When PdRuO4 (space group Cmmm, orthorhombic) is calculated with HSE06, the computed minimum direct band gap is 1.08 eV.

When TlPrP2S7 (space group P21/c, monoclinic) is calculated with HSE06 (remark: 4f levels left out), the computed minimum direct band gap is 3.38 eV, the computed SOC-corrected band gap is 3.34 eV and the computed smallest same-k valence-to-conduction gap with SOC is 3.35 eV.